| formula | symmetry | system | functional | remark | result |
|---|---|---|---|---|---|
| Cu7Si | Fm-3m | interstitial N | r2SCAN meta-GGA | sensitive to the k-mesh | binding energy Eb of one inserted N atom -1.49 eV |
| In3AsO7 | Cmcm | - | HSE06 hybrid DFT | - | calculated smallest direct band-gap energy Eg,dir 2.83 eV; calculated SOC-corrected band gap 2.57 eV |